Relaxed structures from a DFT study of Zn on Al's site at the As core of the 90° Shockley partial in AlAs (F-43m)

They can include metastable forms and reference structures, such as a clean host or a free molecule. Learned potentials proposed many of the starting structures, and made any amorphous part.

The defect in the dipole's cell (Al287As288Zn, charge -1), relaxed in r2SCAN:
576
Lattice="19.6482 -19.728 0.0167 22.0094 19.728 -0.0284 0 0 16.0645" pbc="T T T"
Al 22.728 -16.024 0.012
Al 18.001 -12.737 0.01
As 10.989 -10.261 0.023
As 17.978 -10.271 0.007
Al 20.301 -9.451 0.005
As 20.343 -6.988 0.005
As 27.235 -6.999 0.001
Al 22.663 -6.16 0.002
Al 29.545 -6.205 0.021
Al 8.611 -6.121 0.017
As 36.276 -3.805 -0.005
As 8.518 -3.665 0.017
As 22.798 -3.696 -0.001
As 29.621 -3.74 0.016
Al 3.812 -2.861 0.01
Al 18.215 -2.87 0
Al 1.096 0.416 0.014
Al 7.929 0.404 0.037
As 35.462 2.823 -0.001
As 21.2 2.874 -0.006
Al 23.53 3.712 -0.008
Al 37.779 3.701 -0.016
Al 16.689 3.755 -0.002
As 30.647 6.132 0.044
As 16.755 6.196 0.007
As 23.639 6.172 -0.001
Al 19.052 7 0
Al 25.97 6.988 0.003
Al 32.987 6.975 0
As 12.155 9.419 -0.011
As 19.068 9.451 0.007
As 26.001 9.454 0.001
Al 14.456 10.217 0.028
Al 21.367 10.282 -0.003
Al 28.328 10.284 0.012
As 21.323 12.742 -0.007
As 28.299 12.75 -0.005
Al 16.718 13.482 0
Al 23.629 13.569 -0.011
As 23.511 16.027 -0.023
Al 18.877 16.83 -0.02
As 3.435 -0.415 0.071
Al 30.649 3.645 0.072
As 14.428 12.66 0.073
Al 31.94 -2.982 0.24
Al 13.978 0.613 0.25
As 32.496 -0.59 0.748
Al 11.652 0.605 1.359
As 34.78 -0.624 1.761
As 12.26 -3.574 1.858
As 28.861 -0.469 1.936
Al 24.38 0.427 1.93
As 10.969 2.931 1.92
As 16.971 -16.845 2.011
Al 19.283 -16.017 2.017
As 19.171 -13.558 2.015
As 26.064 -13.525 1.99
Al 14.473 -12.764 2.017
Al 21.483 -12.737 2.013
As 14.475 -10.279 2.013
As 21.452 -10.277 2.01
As 28.337 -10.278 1.996
Al 30.652 -9.524 2.009
Al 9.829 -9.396 2.034
Al 16.811 -9.449 2.016
Al 23.759 -9.448 2.01
As 30.644 -7.091 2.015
As 16.857 -6.979 2.02
As 23.793 -6.991 2.008
As 9.842 -6.902 2.023
Al 19.196 -6.161 2.014
Al 26.103 -6.182 2.005
Al 12.193 -6.058 1.952
As 5.03 -3.667 2.026
As 19.334 -3.698 2.018
As 26.203 -3.72 1.999
Al 35.151 -3.05 2.022
Al 21.675 -2.86 2.002
Al 28.512 -2.926 2.01
Al 14.704 -2.817 1.985
As 22.027 -0.41 1.985
Al 17.549 0.407 2.031
Al 39.313 0.429 1.969
As 4.225 2.871 1.999
As 17.77 2.868 2.006
As 24.699 2.878 1.991
Al 34.188 3.574 2.01
Al 20.073 3.703 2.007
Al 27.069 3.678 1.995
Al 6.488 3.755 1.962
Al 13.235 3.793 1.97
As 34.146 6.079 1.999
As 13.296 6.228 2.005
As 20.18 6.162 2.009
As 27.143 6.151 2.008
Al 8.714 7.01 1.956
Al 15.604 6.985 2.014
Al 22.49 6.999 2.007
As 15.612 9.428 2.032
As 22.523 9.461 2.007
As 29.514 9.457 2.023
Al 17.908 10.25 2.016
Al 24.84 10.291 2.007
As 17.867 12.702 2.018
As 24.81 12.756 2.001
Al 20.154 13.547 2.003
Al 27.131 13.597 2.005
As 20.036 16.005 1.989
Al 22.321 16.85 1.984
As 21.986 19.304 1.986
Al 32.937 -6.311 2.125
Al 7.357 -2.789 2.059
As 15.273 -0.422 2.063
Al 4.642 0.424 2.054
As 31.759 2.783 2.145
Al 29.487 6.971 2.051
As 7.022 -0.341 2.178
As 32.895 -3.882 2.267
Al 31.109 0.393 2.475
As 11.796 -0.388 3.675
Al 11.203 -2.759 3.928
As 38.115 -0.425 3.924
Al 27.712 0.416 3.89
Al 35.731 0.406 3.88
Al 9.866 3.783 3.949
As 20.439 -16.851 4.023
Al 22.741 -16.024 4.027
As 15.674 -13.568 4.021
As 22.628 -13.567 4.021
Al 18.001 -12.742 4.021
Al 24.927 -12.743 4.014
As 10.991 -10.275 4.034
As 17.979 -10.279 4.019
As 24.886 -10.29 4.015
Al 20.302 -9.456 4.018
Al 27.19 -9.494 4.008
Al 13.316 -9.402 4.013
As 27.188 -7.054 4.014
As 20.346 -6.995 4.017
As 13.338 -6.91 3.993
Al 29.504 -6.336 4.022
Al 22.662 -6.162 4.014
Al 15.698 -6.123 4.026
Al 8.685 -6.004 4.034
As 29.494 -3.916 4.007
As 15.804 -3.656 4.035
As 22.792 -3.703 4.009
As 8.715 -3.488 4.038
Al 3.791 -2.87 4.025
Al 18.188 -2.853 4.022
Al 25.111 -2.877 4.003
As 3.442 -0.419 4.017
As 25.407 -0.421 3.974
Al 1.12 0.422 3.998
Al 14.093 0.39 4.037
Al 20.923 0.42 4.024
As 28.216 2.842 4.03
As 14.325 2.862 3.964
As 21.213 2.874 4.011
As 35.446 2.853 4.005
As 7.564 3.014 3.997
Al 16.623 3.684 4.006
Al 23.542 3.709 4.002
Al 37.786 3.695 3.985
As 16.723 6.144 4.02
As 9.857 6.229 3.959
As 23.651 6.175 4.01
Al 12.155 7.014 4.008
Al 19.026 6.969 4.015
Al 25.981 7.001 4.012
Al 32.991 6.959 4.015
As 19.054 9.426 4.019
As 12.149 9.45 4.017
As 26.024 9.475 4.012
Al 14.465 10.203 4.049
Al 21.355 10.268 4.015
Al 28.354 10.326 4.022
As 21.315 12.728 4.01
As 28.36 12.813 4.008
Al 16.721 13.494 4.035
Al 23.62 13.559 4.006
As 23.497 16.017 3.994
Al 18.878 16.85 3.988
As 36.285 -3.78 4.053
As 18.581 -0.411 4.079
Al 30.629 3.625 4.142
As 30.647 6.112 4.081
As 14.449 12.636 4.094
Al 31.708 -3.042 4.265
Al 8.046 0.614 4.27
As 31.185 -0.625 4.811
Al 10.367 0.603 5.381
As 28.873 -0.618 5.781
As 34.806 -0.483 5.929
Al 39.297 0.419 5.937
As 10.98 2.936 5.936
As 16.953 -16.853 6.025
Al 19.274 -16.027 6.03
As 19.163 -13.566 6.032
As 26.063 -13.524 6.037
Al 14.509 -12.725 6.03
Al 21.477 -12.746 6.03
As 14.49 -10.253 6.018
As 21.443 -10.285 6.029
As 28.339 -10.277 6.017
Al 23.751 -9.459 6.021
Al 30.649 -9.503 6.044
Al 9.83 -9.402 6.042
Al 16.825 -9.441 6.026
As 16.87 -6.979 6.021
As 23.776 -7.004 6.024
As 9.841 -6.908 6.038
Al 19.205 -6.161 6.024
Al 26.087 -6.214 6.024
Al 12.19 -6.061 6.022
As 26.16 -3.762 6.022
As 5.007 -3.697 6.024
As 19.343 -3.704 6.019
As 12.25 -3.572 6.022
Al 28.471 -3.038 6.007
Al 21.681 -2.866 6.019
Al 35.124 -2.948 6.04
Al 7.321 -2.806 6.029
As 22.041 -0.419 6.025
Al 24.359 0.439 6.001
As 4.216 2.876 6.024
As 17.746 2.863 6.019
As 24.682 2.888 6.018
Al 13.268 3.724 5.981
Al 20.062 3.691 6.014
Al 27.038 3.704 6.017
Al 34.274 3.69 6.05
Al 6.489 3.755 6.03
As 13.291 6.176 6.001
As 20.174 6.153 6.022
As 27.134 6.169 6.027
As 34.194 6.159 6.025
Al 8.716 7.005 5.979
Al 15.594 6.967 6.031
Al 22.486 6.988 6.017
As 22.519 9.45 6.02
As 29.51 9.466 6.036
Al 17.908 10.234 6.029
Al 24.836 10.278 6.019
As 17.877 12.683 6.031
As 24.8 12.74 6.012
Al 20.157 13.552 6.017
Al 27.119 13.576 6.01
As 20.038 16.014 6
Al 22.325 16.857 6
As 22.004 19.316 5.975
As 30.642 -7.065 6.053
Al 32.944 -6.299 6.112
Al 14.665 -2.795 6.062
As 6.749 -0.407 6.102
Al 4.475 0.415 6.062
Al 17.379 0.416 6.071
Al 29.478 6.985 6.065
As 15.61 9.414 6.055
As 32.906 -3.86 6.199
As 14.994 -0.349 6.184
As 31.942 2.832 6.174
Al 32.591 0.449 6.499
As 10.221 -0.404 7.68
Al 10.838 -2.784 7.936
Al 27.942 0.419 7.915
Al 35.954 0.392 7.895
As 20.43 -16.853 8.041
Al 22.73 -16.024 8.044
As 15.676 -13.559 8.043
As 22.631 -13.561 8.039
Al 18.003 -12.736 8.043
Al 24.921 -12.701 8.031
As 17.977 -10.271 8.039
As 24.898 -10.251 8.032
Al 20.301 -9.451 8.037
Al 27.21 -9.456 8.025
Al 13.324 -9.428 8.032
As 13.367 -6.954 8.008
As 20.342 -6.988 8.037
As 27.231 -7.001 8.034
Al 22.662 -6.161 8.034
Al 8.611 -6.122 8.049
Al 15.718 -6.149 8.031
As 36.275 -3.799 8.029
As 8.518 -3.666 8.05
As 15.853 -3.692 8.027
As 22.795 -3.697 8.031
Al 3.813 -2.861 8.042
Al 18.214 -2.871 8.032
Al 25.119 -2.864 8.024
As 18.584 -0.428 8.024
As 25.557 -0.417 7.952
As 38.262 -0.436 7.976
Al 1.1 0.418 8.045
Al 20.902 0.422 8.012
As 35.469 2.83 8.045
As 7.628 2.879 8.01
As 21.199 2.874 8.026
As 28.245 2.861 8.004
As 14.405 3.012 8.015
Al 23.528 3.713 8.024
Al 37.793 3.704 8.02
Al 9.883 3.766 7.951
Al 16.689 3.754 8.031
As 9.854 6.209 7.982
As 16.755 6.196 8.04
As 23.637 6.172 8.03
Al 12.161 6.98 8.011
Al 19.052 6.999 8.033
Al 25.968 6.989 8.037
Al 32.989 6.969 8.039
As 12.155 9.42 8.022
As 19.069 9.449 8.039
As 26 9.454 8.032
Al 21.368 10.281 8.029
Al 28.327 10.285 8.043
As 21.324 12.741 8.025
As 28.298 12.75 8.026
Al 16.719 13.481 8.032
Al 23.631 13.568 8.021
As 23.513 16.027 8.009
Al 18.88 16.828 8.012
As 10.989 -10.266 8.055
Al 29.542 -6.213 8.056
As 29.607 -3.747 8.053
As 3.438 -0.414 8.103
Al 7.93 0.404 8.07
Al 30.642 3.629 8.139
As 30.651 6.117 8.071
Al 14.457 10.216 8.062
As 14.428 12.662 8.11
Al 31.926 -3.016 8.27
Al 13.978 0.613 8.282
As 32.473 -0.608 8.787
Al 11.652 0.605 9.391
As 34.777 -0.616 9.794
As 12.26 -3.574 9.89
As 16.972 -16.844 10.048
As 19.171 -13.558 10.048
As 26.064 -13.525 10.022
Al 21.483 -12.737 10.046
As 14.474 -10.28 10.046
As 21.452 -10.278 10.043
As 28.338 -10.278 10.029
Al 30.653 -9.524 10.042
Al 16.811 -9.45 10.049
Al 23.759 -9.449 10.043
As 30.644 -7.091 10.049
As 23.791 -6.991 10.041
Al 19.195 -6.161 10.047
Al 26.101 -6.183 10.04
Al 12.193 -6.058 9.984
As 26.2 -3.722 10.033
Al 21.674 -2.861 10.036
Al 14.704 -2.817 10.017
As 28.851 -0.473 9.969
As 22.023 -0.411 10.017
Al 24.373 0.428 9.966
Al 39.32 0.431 10.002
As 4.225 2.871 10.031
As 10.969 2.931 9.952
As 17.77 2.867 10.039
As 24.697 2.879 10.022
Al 20.073 3.702 10.04
Al 27.067 3.68 10.037
Al 6.488 3.755 9.995
Al 13.235 3.793 10.002
As 34.146 6.078 10.038
As 13.296 6.229 10.037
As 20.181 6.161 10.042
As 27.143 6.152 10.039
Al 8.714 7.01 9.989
Al 15.604 6.986 10.047
Al 22.49 6.998 10.041
As 22.523 9.461 10.04
Al 17.908 10.249 10.047
Al 24.84 10.291 10.04
As 17.868 12.701 10.048
As 24.81 12.756 10.033
Al 20.155 13.546 10.034
Al 27.131 13.597 10.037
As 20.038 16.004 10.02
Al 22.323 16.849 10.015
As 21.99 19.304 10.015
Al 19.284 -16.017 10.051
Al 14.473 -12.765 10.054
Al 9.829 -9.396 10.066
As 16.857 -6.979 10.052
As 9.842 -6.902 10.055
As 5.03 -3.667 10.059
As 19.333 -3.698 10.05
Al 35.146 -3.048 10.056
Al 28.509 -2.929 10.056
Al 7.357 -2.789 10.091
As 15.274 -0.422 10.095
Al 4.642 0.424 10.087
Al 17.549 0.407 10.064
Al 34.187 3.574 10.063
Al 29.488 6.97 10.08
As 15.612 9.429 10.066
As 29.514 9.457 10.05
Al 32.934 -6.301 10.16
As 7.023 -0.341 10.21
As 31.758 2.777 10.193
As 32.886 -3.869 10.309
Al 31.082 0.392 10.549
As 11.796 -0.388 11.707
As 38.122 -0.426 11.947
Al 27.709 0.415 11.931
Al 24.927 -12.743 12.047
As 24.885 -10.292 12.048
Al 27.189 -9.495 12.041
Al 13.316 -9.399 12.047
As 27.187 -7.056 12.047
As 20.345 -6.995 12.049
As 13.339 -6.908 12.025
Al 22.662 -6.162 12.047
As 29.5 -3.92 12.042
As 22.791 -3.703 12.042
Al 25.111 -2.876 12.038
Al 11.203 -2.759 11.96
As 3.441 -0.419 12.049
As 25.403 -0.42 12.005
Al 1.119 0.421 12.031
Al 35.734 0.4 11.955
As 14.325 2.863 11.996
As 21.213 2.874 12.043
As 7.564 3.014 12.029
Al 16.624 3.684 12.038
Al 23.543 3.709 12.035
Al 37.778 3.693 12.023
Al 9.865 3.783 11.981
As 9.857 6.229 11.992
As 23.652 6.174 12.043
Al 12.155 7.014 12.04
Al 19.026 6.969 12.048
Al 25.983 7.001 12.046
As 12.149 9.451 12.05
As 26.024 9.476 12.044
Al 21.355 10.268 12.047
As 21.315 12.728 12.042
As 28.36 12.813 12.039
Al 23.62 13.559 12.038
As 23.496 16.017 12.026
Al 18.877 16.849 12.018
As 20.439 -16.852 12.057
Al 22.74 -16.025 12.059
As 15.674 -13.569 12.056
As 22.628 -13.568 12.054
Al 18 -12.743 12.054
As 10.991 -10.27 12.066
As 17.979 -10.279 12.052
Al 20.302 -9.457 12.051
Al 29.503 -6.335 12.057
Al 15.699 -6.122 12.058
Al 8.685 -6.003 12.066
As 36.285 -3.782 12.081
As 15.805 -3.656 12.068
As 8.715 -3.487 12.071
Al 3.791 -2.871 12.057
Al 18.189 -2.853 12.055
As 18.582 -0.411 12.112
Al 14.093 0.39 12.069
Al 20.924 0.42 12.059
As 28.22 2.842 12.061
As 35.442 2.85 12.051
As 16.723 6.143 12.052
As 30.644 6.124 12.106
Al 32.989 6.964 12.054
As 19.055 9.426 12.051
Al 14.463 10.209 12.081
Al 28.355 10.325 12.052
As 14.446 12.643 12.127
Al 16.721 13.496 12.064
Al 30.639 3.638 12.204
Al 31.699 -2.999 12.31
Al 8.045 0.614 12.303
As 31.22 -0.597 12.862
Al 10.367 0.603 13.414
As 28.887 -0.621 13.797
As 28.339 -10.277 14.05
Al 28.474 -3.031 14.036
As 34.793 -0.501 13.961
Al 24.363 0.438 14.037
Al 39.292 0.414 13.973
As 10.98 2.936 13.968
Al 13.267 3.724 14.013
Al 20.063 3.691 14.047
Al 27.041 3.701 14.048
As 13.291 6.177 14.034
Al 8.716 7.006 14.012
Al 22.487 6.988 14.05
As 24.8 12.74 14.045
Al 20.155 13.553 14.048
Al 27.119 13.575 14.042
As 20.036 16.014 14.031
Al 22.323 16.857 14.032
As 22.001 19.316 14.007
As 16.951 -16.856 14.058
Al 19.27 -16.029 14.063
As 19.162 -13.567 14.065
As 26.062 -13.524 14.069
Al 14.507 -12.722 14.063
Al 21.476 -12.747 14.063
As 21.443 -10.286 14.061
As 14.492 -10.249 14.051
Al 23.75 -9.459 14.054
Al 30.649 -9.501 14.076
Al 9.83 -9.399 14.074
Al 16.826 -9.44 14.059
As 30.643 -7.064 14.086
As 16.871 -6.977 14.053
As 23.776 -7.005 14.057
As 9.842 -6.905 14.07
Al 32.941 -6.281 14.145
Al 19.206 -6.16 14.056
Al 26.087 -6.212 14.057
Al 12.191 -6.059 14.054
As 26.164 -3.762 14.054
As 5.007 -3.698 14.056
As 19.344 -3.703 14.052
As 12.25 -3.571 14.054
Al 21.682 -2.866 14.053
Al 35.133 -2.927 14.069
Al 7.321 -2.806 14.062
Al 14.665 -2.794 14.094
As 6.748 -0.408 14.135
As 22.043 -0.419 14.058
Al 4.474 0.414 14.095
Al 17.38 0.416 14.104
As 4.215 2.876 14.057
As 17.747 2.864 14.051
As 24.683 2.888 14.05
Al 34.229 3.687 14.084
Al 6.488 3.755 14.062
As 20.174 6.154 14.054
As 27.136 6.169 14.059
As 34.197 6.163 14.057
Al 15.594 6.969 14.062
Al 29.479 6.991 14.096
As 15.609 9.415 14.085
As 22.519 9.45 14.053
As 29.51 9.472 14.067
Al 17.908 10.235 14.06
Al 24.837 10.278 14.052
As 17.875 12.684 14.062
As 32.912 -3.848 14.231
As 14.994 -0.348 14.217
As 31.918 2.845 14.197
Zn 32.608 0.499 14.55
As 10.221 -0.404 15.713
Al 27.964 0.414 15.925
Al 35.937 0.378 15.902
As 13.368 -6.951 16.041
Al 10.838 -2.784 15.968
As 25.57 -0.416 15.985
As 38.257 -0.436 16.013
Al 20.905 0.422 16.045
As 7.627 2.879 16.043
As 28.249 2.86 16.034
As 14.405 3.013 16.047
Al 9.883 3.766 15.983
As 9.854 6.209 16.014
Al 12.161 6.981 16.043
As 20.429 -16.854 16.073
As 15.676 -13.56 16.073
As 22.631 -13.561 16.071
Al 24.921 -12.7 16.063
As 24.899 -10.25 16.064
Al 27.21 -9.454 16.057
Al 13.324 -9.425 16.063
Al 15.719 -6.147 16.064
As 15.854 -3.691 16.059
Al 25.123 -2.86 16.054
As 18.586 -0.428 16.057
